First-principles data

With r2SCAN+rVV10, we obtain for an F atom (bonded to 3 Cu of the surface) of reacted GeF4 (split into F3Ge (on Cu) and F (on Cu)) on bare Cu(111) (coverage 1.14 per nm²) (remark: other products may be lower) a shortest bond length F-Cu (to the surface) of 2.05 Å, a longest bond length F-Cu (to the surface) of 2.07 Å and a height above the adsorbate-free surface's top heavy atom of 1.4 Å.